DFT results

Formula  Space group  Method  Result
ordered K₀.₅Na₁.₅AgP  Pm  r2SCAN + spin-orbit coupling  VB spin splitting 0.00 meV; conduction-band spin splitting 0.00 meV; spin-splitting coefficient αCB 0.21 eV Å
Ba₇Hf(BO₃)₆  R3̄  r2SCAN + spin-orbit coupling  VB spin splitting 0.00 meV; linear-in-k valence-band spin-splitting parameter 0.00 eV Å; conduction-band spin splitting 0.00 meV; spin-splitting coefficient αCB 0.00 eV Å